[GGA-PBEsol] FeCo5Pt4 (Amm2): formation energy from the elements = 0.0 eV/atom
[HSE] Y3Cu7Zn2 (C2/m), Zr dopant on an Y site (ZrY) (16-fold site), site fraction 1/9: mean density of states in a window of roughly ±0.4 eV centred on EF = 0.466 states/eV per atom
[HISS] YPt2Sn (P6_3/mmc), (10-10) surface, film thickness 7.8 Å: work function Φ = 3.8 eV
[PET-OMat-S (machine-learned potential)] Hf7ZrFe2Ni2As4 (Cm): formation energy from the elements = -0.7 eV/atom
[MS0] Ce2Pd4CuGa3 (P-4m2) (remark: doubtful: the cells may be in different spin or electronic states, so their differences needn't come from the stated change): magnetic moment = 0.2 Bohr magnetons per atom
[DD-r2SCANH] MgV2O6 (C2/m): computed max. energy gap near EF = 5.268 eV, computed energy separation between the highest filled and lowest empty states = 5.268 eV
[GGA-PBEsol] Ti4Co3Pt (C2/m): mean density of states in a window of roughly ±0.4 eV centred on EF = 1.167 states/eV per atom
[rev-vdW-DF2] ordered Hf1.5Zr0.5N (C2/m), neutral H at an interstitial site (H_{i}), 36-atom supercell: mean density of states in a window of roughly ±0.4 eV centred on EF = 0.642 states/eV per atom
[HSE] La3Bi2S (P-3m1): mean density of states in a window of roughly ±0.4 eV centred on EF = 0.293 states/eV per atom
[r²SCAN] Hf5Ge3 (P6_3/mcm), In dopant on a Hf site (InHf) (8-fold site), site fraction 1/20: unit-cell edge length a = 7.965 Å, unit-cell edge length c = 5.551 Å, average distance from the dopant site to its 8 nearest neighbors = 2.867 Å, atomic volume change ΔΩ/Ω0 = 0.521 %
[r2SCAN+SOC] LaZnSi (P6_3/mmc), neutral Si self-interstitial (Si_{i}), 36-atom supercell: mean density of states in a window of roughly ±0.4 eV centred on EF = 0.460 states/eV per atom
[MACE-MPA-0 (machine-learned potential)] HfAg4Au4 (Cm): bulk modulus K = 102 GPa
[GGA-PBEsol] ZnCN2 (zinc carbodiimide) (I-42d), (110) surface, film thickness 15.5 Å: electron affinity (EA) = 3.1 eV
[WC] MgBe2Te3 (Cc), B dopant on a Be site (BBe) (site 1 of 2), site fraction 1/12 (remark: doubtful): total spin moment per cell = 0.141 Bohr magnetons, max. atomic spin moment ms = 0.014 Bohr magnetons
[mBEEF] Al4Ta2C5 (C2/m), neutral C vacancy defect (VC) (next to 3 Al and 3 Ta), 33-atom supercell: mean density of states in a window of roughly ±0.4 eV centred on EF = 0.135 states/eV per atom
[HSE] TaMnGe (P-62m), (10-10) surface, 5.6 Å film: computed Eg = 0.0 eV